Calculated properties

Task: estimate the RPBE on rescaled r2SCAN geometries result for a free-standing 0.6 nm diameter [2-1-10] nanowire of Al3Ir (P63/mmc) (8 atoms per repeat, as Al6Ir2) (remark: this method missed its lab check on elements' work functions).
Answer: Φ 4.15 eV

Task: estimate the r²SCAN result for a free-standing 1.14 nm thick (110) film of Cu (Fm-3m) (9 atomic layers, with 5.5 H atoms/nm² adsorbed in an ordered layer on the top face) (remark: this method missed its lab check on elements' work functions).
Answer: electron work function W, mean of the top and bottom sides 4.71 eV

Q: What does PBEsol on rescaled r2SCAN geometries give for a free-standing (100) slab, 0.5 nm thick, of intermetallic Al2Sc (Fd-3m) (5 atomic layers, both faces Al-terminated) (remark: this method missed its lab check on elements' work functions)?
A: The Φ is 4.33 eV.

Q: What does rev-vdW-DF2//r2SCAN+rVV10 give for initially bare Ir(111), after adsorbing 23.6 O per nm² (0.76 nm² cell) (remark: a rebuilt layer, which a real surface needn't reach; r2SCAN+rVV10 missed its lab check on level shifts; r2SCAN+rVV10's magnetism here may be an artefact)?
A: The surface work function is 5.91 eV and the work-function difference, modified minus unmodified surface is 0.14 eV.

Task: estimate the r²SCAN result for an unsupported nanowire of diameter 0.49 nm with its axis along [010], made of intermetallic Cu3Al (Pmmn) (with the a axis shorter than b, 8 atoms per repeat, as Al2Cu6) (remark: this method missed its lab check on elements' work functions; magnetic here, unlike the bulk, perhaps spuriously).
Answer: Φ 4.27 eV

Q: What does PBEsol on rescaled r2SCAN geometries give for a free-standing (0001) slab, 1 nm thick, of intermetallic Cu2Al3 (P-3m1) (10 atomic layers, both faces Al-terminated and cut 0.95 Å above the next Cu layer) (remark: this method missed its lab check on elements' work functions)?
A: The Φ is 4.21 eV.

Task: estimate the rev-vdW-DF2 result for surface-bound acetylacetonato ligands on Al-terminated Ni2Al3 (10-11) (1.21 nm² cell, acac: acetylacetonate) (remark: the surface itself rearranges; a forced packing, past saturation).
Answer: work function at a coverage of 5.0 per nm² 2.97 eV and q_Bader per adsorbate (average, 5.0 nm⁻²) -1.69 e

Task: estimate the PBEsol on rescaled r2SCAN geometries result for an unsupported nanowire of diameter 0.79 nm with its axis along [110], made of OsSi (osmium monosilicide) (Pm-3m) (16 atoms per repeat, as Os8Si8) (remark: this method missed its lab check on elements' work functions).
Answer: Φ 4.70 eV

Task: estimate the PBEsol on rescaled r2SCAN geometries result for a free-standing (110) slab, 4.8 nm thick, of CuAl2 (copper dialuminide) (I4/mcm) (45 atomic layers, both faces Al-terminated and cut 1.35 Å above the next Al layer) (remark: this method missed its lab check on elements' work functions).
Answer: Φ 4.45 eV

Task: estimate the PBEsol on rescaled r2SCAN geometries result for a free-standing 1.88 nm thick (001) film of IrSi (Pnma) (24 atomic layers, both faces Si-terminated and cut 0.89 Å above the next Ir layer) (remark: this method missed its lab check on elements' work functions).
Answer: Φ 4.86 eV

Task: estimate the r²SCAN result for a free-standing (001) slab, 1.09 nm thick, of HfSi2 (hafnium disilicide) (Cmcm) (6 atomic layers) (remark: this method missed its lab check on elements' work functions).
Answer: Φ 4.32 eV

Task: estimate the PBEsol on rescaled r2SCAN geometries result for an unsupported nanowire of diameter 2.41 nm with its axis along [111], made of Al (aluminum) (Fm-3m) (199 atoms per repeat) (remark: this method missed its lab check on elements' work functions).
Answer: Φ 4.10 eV

Q: What does PBEsol on rescaled r2SCAN geometries give for a free-standing (0001) slab, 1.34 nm thick, of Re (rhenium) (P6_3/mmc) (6 atomic layers) (remark: this method missed its lab check on elements' work functions)?
A: The Φ is 5.03 eV.

Q: What does rev-vdW-DF2//r2SCAN+rVV10 give for the clean Nb(110) surface after uptake of 6.5 H atoms/nm² (0.92 nm² cell) (remark: r2SCAN+rVV10 missed its lab check on level shifts)?
A: The surface work function is 4.63 eV and the work-function difference, modified minus unmodified surface is -0.09 eV.

Task: estimate the r²SCAN result for a free-standing (10-10) slab, 1.17 nm thick, of Ru (ruthenium) (P6_3/mmc) (10 atomic layers, both faces Ru-terminated and cut 0.78 Å above the next layer, with 8.7 F atoms/nm² adsorbed in an ordered layer on the top face) (remark: this method missed its lab check on elements' work functions; magnetic here, unlike the bulk, perhaps spuriously).
Answer: electron work function W, mean of the top and bottom sides 5.65 eV

Q: What does PBEsol on rescaled r2SCAN geometries give for an unsupported nanowire of diameter 0.79 nm with its axis along [110], made of TaC (tantalum carbide) (Fm-3m) (14 atoms per repeat, as Ta7C7) (remark: this method missed its lab check on elements' work functions)?
A: The Φ is 4.39 eV.

Q: What does r2SCAN+rVV10 give for NbN(100) + 2.6 H/nm² (adsorbed on the bare surface) (0.78 nm² cell)?
A: The surface work function is 4.27 eV and the work-function difference, modified minus unmodified surface is 1.09 eV.

Task: estimate the r²SCAN result for a free-standing 1.28 nm thick (0001) film of WC (P-6m2) (9 atomic layers, both faces W-terminated, with 6.8 N atoms/nm² adsorbed in an ordered layer on the top face) (remark: this method missed its lab check on elements' work functions).
Answer: electron work function W, mean of the top and bottom sides 5.52 eV

Task: estimate the r²SCAN result for an unsupported nanowire of diameter 1.95 nm with its axis along [100], made of Mo (molybdenum) (Im-3m) (60 atoms per repeat) (remark: this method missed its lab check on elements' work functions).
Answer: Φ 4.14 eV

Task: estimate the r2SCAN+rVV10 result for initially bare ZrN(100), after adsorbing 2.4 S per nm² (0.84 nm² cell).
Answer: surface work function 4.77 eV and work-function difference, modified minus unmodified surface 2.49 eV

Q: What does r²SCAN give for a free-standing 1.67 nm diameter [110] nanowire of Rh (Fm-3m) (43 atoms per repeat) (remark: this method missed its lab check on elements' work functions; magnetic here, unlike the bulk, perhaps spuriously)?
A: The Φ is 4.88 eV.

Q: What does r2SCAN+rVV10 give for single Cs atom on freestanding 1T-TiS2 monolayer with two S vacancies at nearest sites on opposite faces (where it lands, in a periodic sheet of 46 atoms)?
A: The work function of the atom-bearing side is 4.33 eV.

Q: What does r²SCAN give for a free-standing 1.21 nm thick (010) film of PdSi (Pnma) (7 atomic layers) (remark: this method missed its lab check on elements' work functions)?
A: The Φ is 4.71 eV.

Task: estimate the r²SCAN result for an unsupported nanowire of diameter 0.81 nm with its axis along [110], made of intermetallic Mo3Al (Pm-3n) (24 atoms per repeat, as Al6Mo18) (remark: this method missed its lab check on elements' work functions; magnetic here, unlike the bulk, perhaps spuriously).
Answer: Φ 3.60 eV

Task: estimate the PBEsol on rescaled r2SCAN geometries result for a free-standing (112) slab, 0.81 nm thick, of Pt2Si (diplatinum silicide) (I4/mmm) (4 atomic layers) (remark: this method missed its lab check on elements' work functions).
Answer: Φ 5.31 eV

Task: estimate the rev-vdW-DF2//r2SCAN+rVV10 result for the clean W(110) surface after uptake of 7.1 I atoms/nm² (0.85 nm² cell) (remark: r2SCAN+rVV10 missed its lab check on level shifts).
Answer: surface work function 4.01 eV and work-function difference, modified minus unmodified surface -0.99 eV

Task: estimate the RPBE on rescaled r2SCAN geometries result for a free-standing (110) slab, 0.64 nm thick, of HfN (hafnium nitride) (Fm-3m) (4 atomic layers) (remark: this method missed its lab check on elements' work functions).
Answer: Φ 3.60 eV

Q: What does r²SCAN give for a free-standing (010) slab, 0.92 nm thick, of Ni2Si (dinickel silicide) (Pnma) (5 atomic layers) (remark: this method missed its lab check on elements' work functions)?
A: The Φ is 4.98 eV.

Q: What does r²SCAN give for a free-standing (010) slab, 0.62 nm thick, of TiSi2 (titanium disilicide) (Fddd) (with a the shortest axis and c the longest, 9 atomic layers, both faces Si-terminated and cut 0.72 Å above the next Ti layer, with 4.9 F atoms/nm² adsorbed in an ordered layer on the top face) (remark: this method missed its lab check on elements' work functions)?
A: The electron work function W, mean of the top and bottom sides is 5.29 eV.

Task: estimate the RPBE on rescaled r2SCAN geometries result for an unsupported nanowire of diameter 1.16 nm with its axis along [110], made of AuAl2 (purple plague) (Fm-3m) (25 atoms per repeat, as Al16Au9) (remark: this method missed its lab check on elements' work functions).
Answer: Φ 4.15 eV

Task: estimate the r²SCAN result for a free-standing (0001) slab, 1.3 nm thick, of TaN (tantalum nitride) (P-6m2) (9 atomic layers, both faces Ta-terminated, with 6.7 Cl atoms/nm² adsorbed in an ordered layer on the top face) (remark: this method missed its lab check on elements' work functions).
Answer: electron work function W, mean of the top and bottom sides 4.62 eV

Task: estimate the rev-vdW-DF2 result for surface-bound acetylacetonato ligands on Al-terminated NiAl (100) (1.49 nm² cell, acac: acetylacetonate) (remark: at best metastable in rev-vdW-DF2; a forced packing, past saturation).
Answer: work function at a coverage of 4.7 per nm² 3.37 eV and q_Bader per adsorbate (average, 4.7 nm⁻²) -1.55 e